Crystal	Space group	System	Theory	Remark	Result
orthorhombic Ag₅Os₆Re₃Hf₁₂	Cmmm, No. 65	(100) slab	r2SCAN	on (100), O next to Ag, H to Ag and Hf	r²SCAN barrier height Eb for dissociative chemisorption of gaseous H₂O 0.80 eV; energy barrier for H₂O dissociation from the molecularly adsorbed state (r²SCAN) 1.08 eV; r2SCAN transition-state energy for H₂O dissociation 0.8 eV
monoclinic PtNi₅TaTe₂	C2/m, No. 12	(100) slab	r2SCAN	on (100), next to Pt	r²SCAN barrier height Eb for dissociative chemisorption of gaseous H₂O 1.13 eV; energy barrier for H₂O dissociation from the molecularly adsorbed state (r²SCAN) 1.29 eV; r2SCAN transition-state energy for H₂O dissociation 1.13 eV; final-state energy for H₂O dissociation onto adjacent sites (r2SCAN) 0.64 eV
orthorhombic AlHf₃N	Cmcm, No. 63	(130) slab	r2SCAN	on (130), with the saddle 0.70 eV below the gas	r²SCAN barrier height Eb for dissociative chemisorption of gaseous H₂O 0.00 eV
WNi5Cu3	Pmmn	(001) surface	r2SCAN	on (001), O next to Cu, H to Cu and Ni	r²SCAN barrier height Eb for dissociative chemisorption of gaseous H₂O 0.21 eV; energy barrier for H₂O dissociation from the molecularly adsorbed state (r²SCAN) 0.78 eV; r2SCAN transition-state energy for H₂O dissociation 0.21 eV; final-state energy for H₂O dissociation onto adjacent sites (r2SCAN) -0.68 eV
hexagonal PdScB₃	P-6m2, No. 187	(0001) slab	r2SCAN	on the first side of (0001), next to Pd	r²SCAN barrier height Eb for dissociative chemisorption of gaseous H₂O 0.34 eV; energy barrier for H₂O dissociation from the molecularly adsorbed state (r²SCAN) 0.77 eV; r2SCAN transition-state energy for H₂O dissociation 0.34 eV; final-state energy for H₂O dissociation onto adjacent sites (r2SCAN) -0.48 eV
orthorhombic Ge₉Sb₂	Pmma, No. 51	(001) slab	r2SCAN	on (001), next to Ge	r²SCAN barrier height Eb for dissociative chemisorption of gaseous H₂O 0.24 eV; energy barrier for H₂O dissociation from the molecularly adsorbed state (r²SCAN) 0.60 eV; r2SCAN transition-state energy for H₂O dissociation 0.24 eV; final-state energy for H₂O dissociation onto adjacent sites (r2SCAN) -1.15 eV
RhIrP	F-43m	(110) surface	r2SCAN	on (110), O next to Ir and Rh, H to Ir	r²SCAN barrier height Eb for dissociative chemisorption of gaseous H₂O 0.10 eV; energy barrier for H₂O dissociation from the molecularly adsorbed state (r²SCAN) 0.59 eV; r2SCAN transition-state energy for H₂O dissociation 0.1 eV
bilayer ruthenate Ca₃Ru₂O₇	-	(100) slab	r2SCAN	on (100), with the saddle 0.95 eV below the gas	r²SCAN barrier height Eb for dissociative chemisorption of gaseous H₂O 0.00 eV
rhombohedral In₃Hf₅N₃	R3m, No. 160	(0001) slab	r2SCAN	on the first side of (0001), next to In	r²SCAN barrier height Eb for dissociative chemisorption of gaseous H₂O 0.57 eV; energy barrier for H₂O dissociation from the molecularly adsorbed state (r²SCAN) 0.90 eV; r2SCAN transition-state energy for H₂O dissociation 0.57 eV; final-state energy for H₂O dissociation onto adjacent sites (r2SCAN) 0.02 eV
orthorhombic Zn₄Pt₉Ni₂Mg	Pmmm, No. 47	(101) slab	r2SCAN	on the MgNiPt5Zn side of (101), with the saddle 0.01 eV below the gas	r²SCAN barrier height Eb for dissociative chemisorption of gaseous H₂O 0.00 eV
monoclinic IrW	P2/m, No. 10	(001) slab	r2SCAN	on (001), next to Ir	r²SCAN barrier height Eb for dissociative chemisorption of gaseous H₂O 0.92 eV; energy barrier for H₂O dissociation from the molecularly adsorbed state (r²SCAN) 1.30 eV; r2SCAN transition-state energy for H₂O dissociation 0.92 eV; final-state energy for H₂O dissociation onto adjacent sites (r2SCAN) 0.37 eV
Ti12Tl5C8	P-6m2	(0001) surface	r2SCAN	on (0001), next to Tl	r²SCAN barrier height Eb for dissociative chemisorption of gaseous H₂O 1.37 eV; energy barrier for H₂O dissociation from the molecularly adsorbed state (r²SCAN) 1.51 eV; r2SCAN transition-state energy for H₂O dissociation 1.37 eV; final-state energy for H₂O dissociation onto adjacent sites (r2SCAN) 0.87 eV
orthorhombic Al₂In₁₂MnMgLiAs₁₆	Fmm2, No. 42	(111) slab	r2SCAN	on the MgIn2AlAs4 side of (111), with the saddle 0.55 eV below the gas	r²SCAN barrier height Eb for dissociative chemisorption of gaseous H₂O 0.00 eV
trigonal Pb₃Rh₈Sc₆	P3m1, No. 156	(0001) slab	r2SCAN	on the Sc side of (0001), with the saddle 1.04 eV below the gas	r²SCAN barrier height Eb for dissociative chemisorption of gaseous H₂O 0.00 eV
hexagonal Sn₃Hf₆C₄	P-6m2, No. 187	(0001) slab	r2SCAN	on (0001), next to Sn	r²SCAN barrier height Eb for dissociative chemisorption of gaseous H₂O 0.62 eV; energy barrier for H₂O dissociation from the molecularly adsorbed state (r²SCAN) 0.70 eV; r2SCAN transition-state energy for H₂O dissociation 0.62 eV; final-state energy for H₂O dissociation onto adjacent sites (r2SCAN) -0.03 eV
monoclinic NbTa₃GeC₃S	C2/m, No. 12	(100) slab	r2SCAN	on (100), next to Ge	r²SCAN barrier height Eb for dissociative chemisorption of gaseous H₂O 0.53 eV; energy barrier for H₂O dissociation from the molecularly adsorbed state (r²SCAN) 0.67 eV; r2SCAN transition-state energy for H₂O dissociation 0.53 eV; final-state energy for H₂O dissociation onto adjacent sites (r2SCAN) -0.16 eV